Calculated properties

compound; symmetry; functional; result
Al2 Fe1 Pd9; #123; DFT-r2SCAN; net spin moment 0.00 μB/atom
Cu1 Ni1 Sb2 Sr2; #187; r²SCAN+rVV10; "partial DOS of Sr 4d states at EF per eV and Sr atom 0.20; partial DOS of Ni 3d states at EF per eV and Ni atom 1.45; partial DOS of Cu 3d states at EF per eV and Cu atom 0.091; partial DOS of Sb 5s states at EF per eV and Sb atom 0.010; partial DOS of Sb 5p states at EF per eV and Sb atom 0.40"
Ag1 Cr1 Hf1 S4; #74; r²SCAN shifted to the HSE06 gap; "refractive index extrapolated to infinite wavelength 2.87; ε∞ 8.26; real part of the complex refractive index at 589 nm 3.36; long-wavelength Δn 0.046; birefringence Δn at 589 nm 0.162; direct optical absorption onset E_onset at 1 μm⁻¹ 1.75 eV"
Ag1 Sb1 Se4 Sn2; #10; r²SCAN+rVV10; "nearest-neighbour Ag–Se distance 2.82 angstrom; nearest-neighbour Sb–Se distance 2.87 angstrom; nearest-neighbour Sn–Se distance 2.93 angstrom"
SmCoH6; R-3m; DFT-r2SCAN; "in-plane (ab) electron effective mass 0.66 m_e; conduction-band effective mass along c 0.69 m_e"
PtCuGa2; P-1; DFT-r2SCAN; ΔEf -0.36 eV/atom
C6H10N2Na2O10S2Zn; #14; r²SCAN+rVV10; "hole effective mass along the c axis 6.5 m_e; hole effective mass along the b axis 7.7 m_e"
Al3 Cu1 Nb3 Si2; #189; DFT-r2SCAN; ΔEf -0.46 eV/atom